ωB97X-D3(BJ) predicts that the transition state of the gas-phase silylation Ni(acac)2 + Si2H6 → Ni(SiH3)(acac) + SiH3OC(CH3)(CHC(CH3)(O)) (triplet path; acac: acetylacetonate) has a Ni-O distance (breaking bond) of 2.03 Å, a Ni-O Mayer bond order (breaking bond) of 0.64, a Si-Si distance (breaking bond) of 2.74 Å, a Si-Si Mayer bond order (breaking bond) of 0.47, a Ni-Si distance (forming bond) of 2.44 Å and a Ni-Si Mayer bond order (forming bond) of 0.62. PBE0-D3(BJ) predicts that gaseous Ni(acac)2 (acac: acetylacetonate) (remark: a ground state's spin is unsure) has a Ni-O distance (centre to ligand) of 1.857 Å, an intrinsic atomic orbital charge on the central Ni of 1.10 e and a Bader charge on the central Ni of 1.18 e. ωB97X-D3(BJ) gives the gas-phase protolysis Ni(CH2CHCH2)Cp + HCOOH → Ni(HCOO)Cp + CH3CHCH2 a Ni-O distance (new bond in the first product) of 2.05 Å, a Ni-O Mayer bond order (new bond in the first product) of 0.95, a Hirshfeld charge on the Ni in the first product of 0.33 e, a H-C distance (new bond in the second product) of 1.10 Å and a H-C Mayer bond order (new bond in the second product) of 0.96. ωB97X-D3(BJ) predicts that gaseous Ni(OAc)2⁺ (doublet, cation of: bis(acetato)nickel) has a Ni-O distance (center to ligand) of 1.853 Å, a smallest O-Ni-O angle of 70 degrees and a largest O-Ni-O angle of 180 degrees. ωB97X-D3(BJ) predicts that gaseous NiOF⁻ (triplet, anion of: fluorooxonickel) has a Ni-O distance of 1.639 Å, a Ni-F distance of 1.802 Å and a F-Ni-O angle of 180 degrees.